{"compound": "rhombohedral AlAsBiGa(11-20) surface", "space_group": "#160", "system": "8.4 Å film", "method": "PBE+D4", "remark": "doubtful: it includes the strain energy of another functional's geometry", "surface energy [J/m2]": 0.55}
{"compound": "monoclinic NiPt4Si5W2", "space_group": "#6", "method": "DFT (r2SCAN)", "density of states within about 0.4 eV of the Fermi level [states/eV per atom]": 0.409}
{"compound": "trigonal Cd2SeTe", "space_group": "#156", "method": "DFT-PBE", "calculated smallest direct gap [eV]": 0.174}
{"compound": "trigonal C3Ge2Pb", "space_group": "#156", "system": "Sn_Ge center (site 2 of 2), 1 in 8", "method": "LAK", "density of states within about 0.4 eV of the Fermi level [states/eV per atom]": 0.116}
{"compound": "tetragonal HfO8Si2Zr", "space_group": "#119", "system": "Bi_Si center (site 2 of 2), 1 in 6", "method": "AM05", "remark": "doubtful: it includes the strain energy of another functional's geometry", "substitution energy [eV]": 9.19}
{"compound": "Ag2Cu", "system": "(0001) film, about 13 Å thick ({111} on the underlying cubic axes), with Au for the outermost Ag", "method": "DFT-PBEsol", "density of states within about 0.2 eV of the Fermi level [states/eV per atom]": 0.289}
{"compound": "rhombohedral BeF6Pd(11-20) surface", "space_group": "#148", "system": "12.0 Å film", "method": "SevenNet-0 (machine-learned potential)", "surface energy [J/m2]": 0.20}
{"compound": "TaNbN2", "space_group": "P-6", "system": "C substituting for N (next to 2 Nb and 3 Ta), 1 in 18", "method": "PET-OMAD-S (machine-learned potential)", "substitution energy [eV]": 2.02}
{"compound": "orthorhombic titanium dioxide (TiO2)", "space_group": "#62", "system": "(010) facet, 5.7 Å film", "method": "DFT-PBE", "mean distance to the nearest neighbour [Å]": 1.822, "distance between the film's outermost nuclei [Å]": 5.027, "shortest distance between two atoms [Å]": 1.815}
{"compound": "cubic CaO6SrTi2", "space_group": "#225", "method": "hybrid DFT (HSE06)", "calculated band gap [eV]": 3.37}
{"compound": "YScIn2N4", "space_group": "P2/m", "method": "PBE0", "calculated band gap [eV]": 3.80}
{"compound": "cubic Li3Sc", "space_group": "#221", "method": "DFT-PBE", "formation energy [eV/atom]": 0.26}
{"compound": "chalcopyrite silver indium sulfide", "space_group": "#122", "system": "neutral V_In center, 32-atom cell, from the pure elements", "method": "SevenNet-0 (machine-learned potential)", "formation energy [eV]": 3.88}
{"compound": "triclinic Al2AsGaPSb", "space_group": "#1", "method": "DFT-PBEsol", "formation energy [eV/atom]": -0.32}
{"compound": "SnGe4", "space_group": "C2/m", "system": "P substituting for Ge (site 1 of 4), 12.5% P", "method": "DFT (r2SCAN)", "density of states within about 0.4 eV of the Fermi level [states/eV per atom]": 0.141}
{"compound": "wurtzite AgBr", "space_group": "P63mc", "system": "(11-20) surface, 4.4 Å film", "method": "PBE0+D3(BJ)", "calculated smallest direct gap [eV]": 4.148, "experiment": "bulk AgBr (phase not stated): smallest direct gap 4.44 eV (4.2 K, exciton peak plus binding energy, optical absorption)"}
{"compound": "monoclinic S4TiZr(010) surface", "space_group": "#11", "system": "5.5 Å film", "method": "hybrid DFT (HSE06)", "calculated band gap [eV]": 1.26}
{"compound": "cubic B3GaP4", "space_group": "#215", "system": "neutral V_Ga center, 32-atom cell", "method": "DFT-PBE", "mean outward shift of the defect site's first shell of neighbours [Å]": -0.197, "largest shift of a host atom [Å]": 0.197}
{"compound": "wurtzite gallium arsenide(10-10) surface", "system": "10.5 Å film", "method": "DFT (r2SCAN)", "calculated smallest direct gap [eV]": 1.396, "experiment": "bulk GaAs (zincblende, F-43m): band gap 1.4 eV"}
{"compound": "trigonal MoS2Se2Ti", "space_group": "#156", "system": "neutral Ti_Mo center, 24-atom cell", "method": "GFN1-xTB (tight binding)", "remark": "doubtful: it relaxed to a cell whose proportions differ from the given one's by over 8%", "density of states within about 0.4 eV of the Fermi level [states/eV per atom]": 0.757}
{"compound": "tetragonal HfN3NbZr(110) surface", "space_group": "#107", "system": "8.9 Å film", "method": "PW91", "work function [eV]": 2.33}
{"compound": "rock-salt lead selenide(110) surface", "system": "17.4 Å film", "method": "DFT (LDA)", "mean distance to the nearest neighbour [Å]": 2.880, "distance between the film's outermost nuclei [Å]": 14.86, "shortest distance between two atoms [Å]": 2.844}
{"compound": "monoclinic HfO4V", "space_group": "#4", "method": "DFT-PBEsol", "largest spin moment on one atom [μB]": 0.784}
{"compound": "Ba3ZnP2S", "space_group": "P4/mmm", "system": "(110) surface, 6.6 Å film", "method": "SevenNet-0 (machine-learned potential)", "surface energy [J/m2]": 0.27}